Relaxed structures from a DFT study of the gas-phase addition MoO2Cl2 + N2H4 → MoO(NH2NH)(OH)Cl2

They can include metastable forms and fragments. Learned potentials proposed many of the starting structures.

A free molecule (2 Cl, 4 H, 1 Mo, 2 N and 2 O atoms, singlet), relaxed in ωB97X-D3(BJ):
11
pbc="F F F"
Mo -0.387 0.32 0.509
Cl -1.16 2.267 1.556
Cl -2.682 -0.008 0.129
N -0.391 -0.886 -1.06
H -0.902 -1.762 -1.062
N 0.908 -0.96 -0.623
H 1.583 -0.453 -1.188
H 1.24 -1.812 -0.181
O 1.002 1.499 -0.083
H 0.868 2.419 0.181
O -0.077 -0.625 1.822
